Formula & System & Theory & Remark & Result \\
\hline
(0001) surface of ruthenium with every fcc hollow occupied by one hydrogen atom & Cl atom (bonded to P; one of 3 alike) of intact adsorbed PCl3, adsorption density 0.99 nm⁻² & r2SCAN ΔSCF on r2SCAN+rVV10 geometries & not checked against measurements & Cl 2p3/2 BE shift (after adding the work function of the surface without adsorbates, reference: Cl attached to P in PCl$_{3}$ vapor) -1.99 eV; Cl 2p3/2 BE shift, initial-state part (adsorbate-free surface WF added, reference: Cl bonded to P in gas-phase PCl$_{3}$) 0.39 eV; electronic relaxation part of the work-function-corrected chlorine 2p3/2 XPS shift vs. Cl attached to P in PCl$_{3}$ vapour (Φ of the adsorbate-free surface added) -2.38 eV \\
Cu(111) (clean surface) & Cl atom (bonded to Si, and to Cu of the surface; one of 2 alike) of intact adsorbed SiCl3, adsorption density 1.14 nm⁻² & RPBE ΔSCF on r2SCAN+rVV10 geometries & not checked against measurements & Cl 2p3/2 BE shift (after adding the work function of the surface without adsorbates, reference: Cl attached to H in HCl vapor) -3.78 eV \\